First-principles data

## cubic ZnTe, Mg substituting for Zn, neutral, 1e20 defects/cm³
HSE06 (partly with r2SCAN force constants) + T-matrix and Boltzmann transport results
remark: the same calculation in r2SCAN missed its lab check; the change in the bonds probably reaches beyond the atoms calculated
relative decrease in lattice thermal conductivity κL at room temperature: 10 %
increase in inverse thermal conductivity at room temperature: 6.2 m K/kW

## cubic AlSb, Fe interstitial, neutral, 2 unpaired electrons, 1e20 defects/cm³
r2SCAN + T-matrix and Boltzmann transport results
remark: this method missed its lab check; leaves out scattering by the defect's spin or reorientation
relative decrease in lattice thermal conductivity κL at room temperature: 46 %
increase in inverse thermal conductivity at room temperature: 13 m K/kW

## β-Ga2O3 (C2/m), W on Ga's site, octahedral Ga site, charge +2, 1 unpaired electron, no free-carrier scattering, 1e20 defects/cm³, averaged over directions
HSE06 (partly with r2SCAN force constants) + T-matrix and Boltzmann transport results
remark: the same calculation in r2SCAN missed its lab check on dopants that give free carriers; the defect's scattering is probably a little low; leaves out scattering by the defect's spin or reorientation; probably a little high, from the phonon mesh
relative decrease in lattice thermal conductivity κL at room temperature: 20 %
increase in inverse thermal conductivity at room temperature: 16 m K/kW

## beta-Si3N4 (P6_3/m, No. 176), As substituting for Si, charge -3, As relaxed off the site, like an interstitial beside a vacancy, no free-carrier scattering, 1e20 defects/cm³, averaged over directions
r2SCAN + T-matrix and Boltzmann transport results
remark: this method missed its lab check on dopants that give free carriers; the defect's scattering is probably a little low; this method makes the pure crystal's conductivity far too high; a defect's relative effect may be much too large
relative decrease in lattice thermal conductivity κL at room temperature: 69 %

## zinc-blende GaSb (F-43m, No. 216), Mg interstitial, charge +2, no free-carrier scattering, 1e20 defects/cm³
r2SCAN + T-matrix and Boltzmann transport results
remark: this method missed its lab check on dopants that give free carriers; the defect's scattering is probably a little low
relative decrease in lattice thermal conductivity κL at room temperature: 20 %
increase in inverse thermal conductivity at room temperature: 7.1 m K/kW

## zinc-blende InP, Ni substituting for In, charge -1, 2 unpaired electrons, no free-carrier scattering, 1e20 defects/cm³
PBEsol (partly with r2SCAN force constants) + T-matrix and Boltzmann transport results
remark: the same calculation in r2SCAN missed its lab check on dopants that give free carriers; the defect's scattering is probably a little low; leaves out scattering by the defect's spin or reorientation; from a small supercell, whose images affect the defect strongly; sensitive to a small gap between the defect's levels
relative decrease in lattice thermal conductivity κL at room temperature: 76 %
increase in inverse thermal conductivity at room temperature: 61 m K/kW

## cubic C (Fd-3m, No. 227), Ba on a lattice site, charge -2, no free-carrier scattering, 1e20 defects/cm³
r2SCAN + T-matrix and Boltzmann transport results
remark: this method missed its lab check on dopants that give free carriers
relative decrease in lattice thermal conductivity κL at room temperature: 84 %
increase in inverse thermal conductivity at room temperature: 2.3 m K/kW

## 4H-SiC, Pd substituting for C, 4H polytype, hexagonal (h) C site, neutral, 1e20 defects/cm³, averaged over directions
r2SCAN + T-matrix and Boltzmann transport results
remark: this method missed its lab check
relative decrease in lattice thermal conductivity κL at room temperature: 68 %
increase in inverse thermal conductivity at room temperature: 5.0 m K/kW